DFT results

| crystal | space group | case | theory | bulk modulus [GPa] |
|---|---|---|---|---|
| HfTiAsB | P6_3mc | in the unit cell of HfTiAsP | DFT (r2SCAN) | 92 |
| TlPb2F5 | I4/mmm | in the unit cell of CsPb2F5 | rev-vdW-DF2 | 23 |
| MgSc2Sn2 | P4/mbm | - | SevenNet-l3i5 (machine-learned potential) | 59 |
| Ru2PtNiAl4 | P4mm | - | MACE-MPA-0 (machine-learned potential) | 190 |
| Mg2Pd2Ga | Immm | - | PET-OMat-S (machine-learned potential) | 81 |
| Mg3CdPbSeTe4 | Cm | - | DFT (r2SCAN) | 36 |
| SrPbHgO2Cl2 | Cm | - | DFT (r2SCAN) | 43 |
| Pd2InTe | P-6m2 | - | hybrid DFT (HSE06) | 107 |